(112̄0)-oriented hexagonal perovskite cesium vanadium trichloride surface, 10.8 Å thick film by DFT (r2SCAN) (remark: not the ground state) => electron affinity (EA) 2.59 eV
PdSe2 in Pa-3, Ca substituting for Pd, 1 in 8 by DFT (r2SCAN) => cell parameter a 6.332 Å, average bond length at the dopant site (6 nearest neighbors) 2.902 Å, volume change per atom 4.690 %
MgLaCuZn in F-43m by PET-MAD-S 1.6 (machine-learned potential) => polycrystalline P-wave velocity 3.572 km s⁻¹, S-wave velocity of the polycrystalline material 1.597 km s⁻¹, Debye characteristic temperature from elastic data 194.3 K
TaW2MoSe8 in P-6m2 by optB88-vdW => DOS within ~0.4 eV of E_F 0.217 states/eV per atom
Au₅CuBi₄, (110)-oriented film, ca. 12 Å thick, outermost bismuth exchanged for phosphorus by N12 => DOS within ~0.2 eV of E_F 0.392 states/eV per atom
PtCu₃Al₃ in R3m, Hg incorporated on the Al sublattice (Hg_Al) (next to 9 Al and 3 Pt), sublattice concentration 1/12 by DFT-PBEsol => DOS within ~0.4 eV of E_F 0.352 states/eV per atom
Hf₄ZrTiN₂ in C2/m by mBEEF (remark: doubtful: it includes the strain energy of another functional's geometry) => energy relative to the composition-weighted average of Hf₂TiN and Hf₂ZrN in their Immm forms 16.61 meV/atom
Zr₂Ti₂CrN₅ in R3m, neutral Zr-on-Cr antisite (Zr_Cr), cell size N_atoms = 40 by r²SCAN+rVV10 => DOS within ~0.4 eV of E_F 0.319 states/eV per atom, DOS spin polarization near E_F -4.62 %, largest local spin magnetic moment μ_spin 2.392 Bohr magnetons
(100)-oriented ScZrTaO₆ surface in P4₂nm, 4.8 Å thick film by hybrid DFT (HSE06) => computed energy gap 5.54 eV
Rh2Pd3, (0001) film, about 11 Å thick ({111} on the underlying cubic axes), with Cu for the outermost Rh by HISS (remark: doubtful) => vacuum work function 4.48 eV
WPt5Cu4 in P4/mmm, (110) surface, 3.9 Å film by hybrid DFT (HSE06) (remark: doubtful: it includes the strain energy of another functional's geometry) => surface energy 2.10 J/m²
Pb2Sn2SeTe3 in C2/m, (010) surface, 11.1 Å film by DFT (LDA) => ionization potential (IP) 4.60 eV
Ca2MgZnBi4 in I-4m2, neutral Ca vacancy, 32-atom cell, from the pure elements by DFT-PBEsol => formation energy 2.49 eV
(100)-oriented HPN₂ surface in P2₁2₁2₁, 9.3 Å thick film by DFT-PBEsol => ionization potential (IP) 5.94 eV
RuIr3 in P4/mmm by DFT (r2SCAN) => cell parameter a 2.707 Å, lattice parameter c 7.659 Å, theoretical density 20.06 g cm⁻³, nearest-neighbor distance averaged over all atoms 2.694 Å, smallest interatomic separation 2.690 Å
ZrPd₅In₄ in P4/mmm by hybrid DFT (HSE06) (remark: doubtful: it includes the strain energy of another functional's geometry) => heat of formation -0.73 eV per atom